Computed values

## AsCuF5 [C2/c], two-dimensional (2D) nanosheet, 1-layer
HSE06+D3 results
remark: not the ground state
calculated band gap E_g: 3.75 eV

## L21 AlCu2Mn
optB86b-vdW results
calculated band gap E_g: 0.00 eV
experiment: band gap 0 eV (Heusler, metallic, no gap)

## Hf2S3TaTe3 [Cm]
HSE03 results
calculated band gap E_g: 0.00 eV

## Fe2Ir [C2/m], (100) surface plane, 12.5 Å thick layer
HISS results
calculated band gap E_g: 0.00 eV

## MnNi5, (10-10) film, about 7 Å thick ({11-20} on the underlying hexagonal axes), with Pt for the outermost Ni
GGA-PBEsol results
calculated band gap E_g: 0.00 eV

## AgMg2Ni [Fm-3m], (110) surface plane, 11.1 Å thick layer
HSE06 results
calculated band gap E_g: 0.00 eV

## Hf3Sb [I-4], (100) surface plane, 11.1 Å thick layer
r²SCAN results
calculated band gap E_g: 0.00 eV

## TaMo3 [Immm]
HSE06 results
calculated band gap E_g: 0.00 eV

## V3WRu2, (010) film, about 13 Å thick ({110} on the underlying cubic axes)
HSE06 results
calculated band gap E_g: 0.00 eV

## Hf6MnZn5 [Immm], (001) surface plane, 6.8 Å thick layer
HISS results
calculated band gap E_g: 0.00 eV

## IrN2 [P21/c]
N12 results
calculated band gap E_g: 0.33 eV

## AgCo [P3m1], (11-20) surface plane, 6.7 Å thick layer
r²SCAN results
calculated band gap E_g: 0.00 eV